{"compound": "TiAlN2", "space_group": "I4_1/amd, No. 141", "system": "S bound to the N vacancy, S environment Al_3Ti_3N_2", "method": "r2SCAN meta-GGA", "remark": "not checked against measurements; the small cell strains the interstitial, raising its energy", "binding energy of interstitial sulfur to the vacancy excluding ZPE (positive for attraction) [eV]": 6.42, "E_bind(S_i–vacancy) incl. ZPE (attraction positive) [eV]": 6.42}
{"compound": "Ti5Si3", "space_group": "P6_3/mcm, No. 193", "system": "S bound to the Si vacancy, S adjacent to 9 Ti and 2 Si", "method": "PBEsol on rescaled r2SCAN geometries", "remark": "not checked against measurements", "binding energy of interstitial sulfur to the vacancy excluding ZPE (positive for attraction) [eV]": 1.73, "energy released when the vacancy captures an interstitial S atom (positive if exothermic, with r²SCAN zero-point correction) [eV]": 1.74}
{"compound": "TaC", "space_group": "Fm-3m, No. 225", "system": "S bound to the Ta vacancy, S with 5 Ta and 6 C neighbors, host C shifted to off-lattice positions", "method": "PBEsol on rescaled r2SCAN geometries", "remark": "not checked against measurements; the small cell strains the interstitial, raising its energy", "binding energy of interstitial sulfur to the vacancy excluding ZPE (positive for attraction) [eV]": 5.07, "energy released when the vacancy captures an interstitial S atom (positive if exothermic, with r²SCAN zero-point correction) [eV]": 5.07}
{"compound": "WN", "space_group": "Pm-3m, No. 221", "system": "S bound to the N vacancy, S adjacent to 4 W and 8 N", "method": "r2SCAN+rVV10 on rescaled r2SCAN geometries", "remark": "not checked against measurements; the lowest interstitial has a host atom off its site, which may take a high barrier to reach; in the undisturbed crystal it would dissolve less, bind to vacancies more strongly and perhaps move faster", "binding energy of interstitial sulfur to the vacancy excluding ZPE (positive for attraction) [eV]": 3.37, "energy released when the vacancy captures an interstitial S atom (positive if exothermic, with r²SCAN zero-point correction) [eV]": 3.37}